Computed values

LDA gives a (110) slab of PtAl (space group P4/mmm) (13.5 Å thick film) a WF of 4.94 eV.
PBE+D3(BJ) predicts that a neutral Sn vacancy (V_Sn) (site 4 of 4) in Sn2S2TeSe (space group P3m1) (vs. pure elements, 36 atoms/cell) has a formation energy E_f of 1.14 eV.
PBE+D3(BJ) predicts that neutral antisite Se on the Te sublattice (Se_Te) in In4TeSe2S (space group R3m) (32 atoms per supercell) has a mean outward relaxation of the nearest neighbours around the defect of -0.047 Å and a greatest distance moved by any host atom of 0.047 Å.
MACE-MPA-0 (machine-learned potential) gives Mg6ZnCdO8 (space group Cm) a K_0 of 111 GPa.
PET-OMAD-S (machine-learned potential) gives PdPtGe2 (space group Pmn2_1) a formation energy per atom of -0.52 eV atom⁻¹.
PBE+D3(BJ) predicts that a Br-for-Te substitution (Br_Te) in TaNbS2Te2 (space group P-6m2) (Br doping level: 25%) has a unit cell dimension a of 3.383 Å, a c lattice constant of 12.93 Å, a ⟨d⟩ from the doped site to its 3 NNs of 2.642 Å and a ΔV_atom/V_atom of -1.030 %.
PBE gives a (0001) slab of hcp hafnium metal (space group P6_3/mmc) (17.7 Å thick film) a γ_surf of 1.72 J/m2.
Experimentally, Zr (α (hcp), P63/mmc) has a mean surface energy of 1.9 J/m². EAM (force field) gives a (11-20) slab of hcp zirconium (8.0 Å thick film) a γ_surf of 1.68 J/m2.
r2SCAN predicts that a (110) slab of CaB6 (calcium boride) (space group Pm-3m) (5.9 Å thick film) has a ⟨d_NN⟩ of 1.838 Å, a film thickness t from the outermost nuclear positions of 4.627 Å and a shortest nearest-neighbor distance of 1.634 Å.
HSE06@PBE predicts that a neutral Hf interstitial (Hf_i) in Hf3ZrO8 (space group I-42m) (24 atoms per supercell) has a calculated maximum gap around the Fermi energy of 3.074 eV and a calculated energy gap between occupied and unoccupied states of 1.336 eV.
r2SCAN+D3(BJ) predicts that a 2D sheet of Janus SnSSe (2 layers thick) (remark: doubtful) has an IP of 6.17 eV.
PBEsol gives a Cl-for-O substitution (Cl_O) (site 2 of 2) in SnSiO4 (space group C222_1) (Cl doping level: 6.25%) a net magnetic moment of the simulation cell (spin only) of 1 Bohr magnetons.
PBE+D3(BJ)+U predicts that a neutral Mg vacancy (V_Mg) in Mg3ZnO4 (space group Pm-3m) (32 atoms per supercell) (remark: doubtful) has a net magnetic moment of the simulation cell (spin only) of 2 Bohr magnetons.
PBEsol gives a neutral Ti vacancy (V_Ti) in Ti2InC MAX phase (32 atoms per supercell) an electronic density of states near the Fermi level (within about 0.4 eV) of 0.505 states/eV per atom.
Experimentally, CdSe (F-43m) has a band gap of 1.7 eV (sphalerite, 300 K, direct). GLLB-SC predicts that zinc-blende cadmium(II) selenide (space group F-43m) has a calculated direct gap E_g,dir of 1.383 eV.
Experiment gives SnO2 (rutile, P42/mnm) an electron affinity of 4.5 eV (approximate, from conduction band minimum versus vacuum). HSE06@PBE gives the (100) surface of rutile SnO2 (space group P42/mnm) (7.2 Å film) an electron affinity χ of 6.32 eV.